Simulation summary

crystal  symmetry  case  method  remark  result
Mn₆B₂Si  Immm  ε_biax = -1.6% in the (100) plane  GGA-PBEsol  -  density of electronic states g(E) within roughly 0.4 eV on either side of the Fermi level 1.081 states/eV per atom; strain energy per atom 8.471 meV per atom; mean biaxial stress (tension positive) -9.089 GPa
Pt₅SSe₄Te₅  P3m1  -  rSCAN  -  density of electronic states g(E) within roughly 0.4 eV on either side of the Fermi level 0.344 states/eV per atom
Mg6RhPt5  Cmmm  -  r²SCAN+rVV10  -  density of electronic states g(E) within roughly 0.4 eV on either side of the Fermi level 0.233 states/eV per atom
C10H12Cl2AgN4O2  P-1  at 3 GPa  r²SCAN+D3(BJ)  doubtful: the average over energy may be far from the value at the Fermi level itself, and can even change the other way  density of electronic states g(E) within roughly 0.4 eV on either side of the Fermi level 0.087 states/eV per atom